Computed values

DFT-PBEsol run on NiAs-type TiS finished: elastic constant C13 = 108.8 GPa, elastic constant C33 = 328.6 GPa, elastic constant C44 = 181.8 GPa, Poisson's ratio (Hill average) = 0.223, longitudinal speed of sound in a polycrystal = 7.946 km/s, transverse speed of sound in a polycrystal = 4.743 km/s
DFT-PBEsol run on SiTaC2 (R-3m, No. 166) finished: elastic constant C13 = 129.1 GPa, elastic constant C33 = 580.0 GPa, elastic constant C44 = 140.3 GPa, Drude plasma energy (mean over directions) = 5.819 eV, Drude plasma energy (in the basal plane) = 5.544 eV, Drude plasma energy (along c) = 6.334 eV
DFT-PBEsol run on BeZnS2 (P-4m2, No. 115), uniaxial strain ε = -3.6% along [001] finished: elastic constant C13 = 75.13 GPa, elastic constant C33 = 126.2 GPa, elastic constant C44 = 62.13 GPa, energy relative to the unstrained cell = 5.844 meV/atom, uniaxial stress, positive in tension = -2.883 GPa, Poisson's ratio (Hill average) = 0.285
DFT-PBEsol run on D022 TaAl3 (I4/mmm) finished: elastic constant C13 = 59.28 GPa, elastic constant C33 = 290.4 GPa, elastic constant C44 = 109.8 GPa, Poisson's ratio (Hill average) = 0.188, longitudinal speed of sound in a polycrystal = 6.398 km/s, transverse speed of sound in a polycrystal = 3.964 km/s
DFT-PBEsol run on Zn2STe (P-4m2, No. 115) finished: elastic constant C13 = 50.19 GPa, elastic constant C33 = 84.32 GPa, elastic constant C44 = 36.08 GPa, Poisson's ratio (Hill average) = 0.307, longitudinal speed of sound in a polycrystal = 4.388 km/s, transverse speed of sound in a polycrystal = 2.318 km/s
DFT-PBEsol run on delta-WN (P-6m2) finished: elastic constant C13 = 285.0 GPa, elastic constant C33 = 756.1 GPa, elastic constant C44 = 126.9 GPa, Poisson's ratio (Hill average) = 0.308, longitudinal speed of sound in a polycrystal = 6.317 km/s, transverse speed of sound in a polycrystal = 3.329 km/s
DFT-PBEsol run on ZrTaN2 (P-6m2, No. 187) finished: elastic constant C13 = 173.1 GPa, elastic constant C33 = 590.2 GPa, elastic constant C44 = 148.6 GPa, Drude plasma energy (mean over directions) = 4.503 eV, Drude plasma energy (in the basal plane) = 3.668 eV, Drude plasma energy (along c) = 5.824 eV
DFT-PBEsol run on AgCuAl2 (P-6m2, No. 187) finished: elastic constant C13 = 77.48 GPa, elastic constant C33 = 214.0 GPa, elastic constant C44 = 38.65 GPa, Poisson's ratio (Hill average) = 0.335, longitudinal speed of sound in a polycrystal = 5.187 km/s, transverse speed of sound in a polycrystal = 2.586 km/s
DFT (r2SCAN) run on TiMoN2 (P-6m2, No. 187) finished: elastic constant C13 = 137.0 GPa, elastic constant C33 = 750.6 GPa, elastic constant C44 = 215.4 GPa, Drude plasma energy (mean over directions) = 2.007 eV, Drude plasma energy (in the basal plane) = 2.268 eV, resistivity times mean free path, ρλ (mean over directions) = 31.02 10⁻¹⁶ Ω m²
DFT-PBEsol run on CaHg2 (P6/mmm) finished: elastic constant C13 = 22.25 GPa, elastic constant C33 = 48.09 GPa, elastic constant C44 = 15.06 GPa, Poisson's ratio (Hill average) = 0.306, longitudinal speed of sound in a polycrystal = 2.729 km/s, transverse speed of sound in a polycrystal = 1.442 km/s
DFT-PBEsol run on TiSi2C3 (P3m1, No. 156) finished: elastic constant C13 = 92.90 GPa, elastic constant C33 = 420.8 GPa, elastic constant C44 = 32.94 GPa, Poisson's ratio (Hill average) = 0.322, longitudinal speed of sound in a polycrystal = 9.433 km/s, transverse speed of sound in a polycrystal = 4.830 km/s
DFT-PBEsol run on TiAgCuAl (P4mm, No. 99) finished: elastic constant C13 = 116.1 GPa, elastic constant C33 = 155.1 GPa, elastic constant C44 = 88.59 GPa, Drude plasma energy (mean over directions) = 4.933 eV, Drude plasma energy (in the basal plane) = 5.216 eV, Drude plasma energy (along c) = 4.311 eV
DFT-PBEsol run on defect chalcopyrite CdGa2Te4 (I-4) finished: elastic constant C13 = 25.55 GPa, elastic constant C33 = 47.34 GPa, elastic constant C44 = 25.33 GPa, Poisson's ratio (Hill average) = 0.260, longitudinal speed of sound in a polycrystal = 3.058 km/s, transverse speed of sound in a polycrystal = 1.741 km/s
DFT-PBEsol run on PdHg2 (P4/mmm, No. 123) finished: elastic constant C13 = 78.57 GPa, elastic constant C33 = 166.2 GPa, elastic constant C44 = 36.08 GPa, Poisson's ratio (Hill average) = 0.360, longitudinal speed of sound in a polycrystal = 3.099 km/s, transverse speed of sound in a polycrystal = 1.451 km/s
DFT-PBEsol run on B2NP (I-42d) finished: elastic constant C13 = 125.5 GPa, elastic constant C33 = 462.1 GPa, elastic constant C44 = 258.0 GPa, Poisson's ratio (Hill average) = 0.146, Vickers hardness (empirical estimate) = 33.95 GPa, longitudinal speed of sound in a polycrystal = 12.91 km/s
DFT-PBEsol run on AlWCN (P3m1, No. 156) finished: elastic constant C13 = 130.1 GPa, elastic constant C33 = 441.7 GPa, elastic constant C44 = 31.99 GPa, Drude plasma energy (mean over directions) = 3.055 eV, Drude plasma energy (in the basal plane) = 3.054 eV, Drude plasma energy (along c) = 3.056 eV
DFT-PBEsol run on double hexagonal close-packed La finished: elastic constant C13 = 8.69 GPa, elastic constant C33 = 62.53 GPa, elastic constant C44 = 16.47 GPa, Drude plasma energy (mean over directions) = 4.104 eV, Drude plasma energy (in the basal plane) = 3.961 eV, Drude plasma energy (along c) = 4.376 eV
DFT (r2SCAN) run on Hf2CuAl (P4/mmm) finished: elastic constant C13 = 108.0 GPa, elastic constant C33 = 167.6 GPa, elastic constant C44 = 72.79 GPa, Drude plasma energy (mean over directions) = 4.203 eV, Drude plasma energy (in the basal plane) = 4.551 eV, resistivity times mean free path, ρλ (mean over directions) = 12.95 10⁻¹⁶ Ω m²
DFT-PBEsol run on YScGaN3 (P3m1), -1.5% biaxial strain in the (0001) plane finished: elastic constant C13 = 111.0 GPa, elastic constant C33 = 413.0 GPa, elastic constant C44 = 83.61 GPa, energy relative to the unstrained cell = 7.665 meV/atom, mean in-plane stress, positive in tension = -6.945 GPa, Poisson's ratio (Hill average) = 0.307
DFT-PBEsol run on GaAlBP3 (P3m1) finished: elastic constant C13 = 51.90 GPa, elastic constant C33 = 241.8 GPa, elastic constant C44 = 52.10 GPa, Poisson's ratio (Hill average) = 0.248, Vickers hardness (empirical estimate) = 9.082 GPa, longitudinal speed of sound in a polycrystal = 7.477 km/s
DFT-PBEsol run on CdPt (P-6m2) finished: elastic constant C13 = 138.0 GPa, elastic constant C33 = 284.6 GPa, elastic constant C44 = 52.84 GPa, Poisson's ratio (Hill average) = 0.360, longitudinal speed of sound in a polycrystal = 3.935 km/s, transverse speed of sound in a polycrystal = 1.841 km/s
DFT (r2SCAN) run on TiAgAl2 (I-4m2, No. 119) finished: elastic constant C13 = 80.66 GPa, elastic constant C33 = 166.0 GPa, elastic constant C44 = 53.20 GPa, Drude plasma energy (mean over directions) = 4.846 eV, Drude plasma energy (in the basal plane) = 4.388 eV, Drude plasma energy (along c) = 5.651 eV
DFT-PBEsol run on AlTaC2 (R-3m) finished: elastic constant C13 = 133.6 GPa, elastic constant C33 = 468.5 GPa, elastic constant C44 = 102.0 GPa, Drude plasma energy (mean over directions) = 4.958 eV, Drude plasma energy (in the basal plane) = 5.093 eV, Drude plasma energy (along c) = 4.677 eV
DFT (r2SCAN) run on hexagonal TaB2 finished: elastic constant C13 = 212.1 GPa, elastic constant C33 = 461.9 GPa, elastic constant C44 = 228.8 GPa, Drude plasma energy (mean over directions) = 9.348 eV, Drude plasma energy (in the basal plane) = 9.204 eV, Drude plasma energy (along c) = 9.629 eV